Simulation summary

r2SCAN+rVV10 gives Hf2PTe2 (R-3m) a relaxation strain of the exfoliated layer of 0.0 %, a layer-to-layer distance in the crystal of 9.85 Å and a nearest atom-pair distance across the interlayer gap of 3.98 Å. r2SCAN+rVV10 predicts that TaVTe4 (P2/m) has a relaxation strain of the exfoliated layer of 0.0 %, a layer-to-layer distance in the crystal of 7.01 Å and a nearest atom-pair distance across the interlayer gap of 4.06 Å.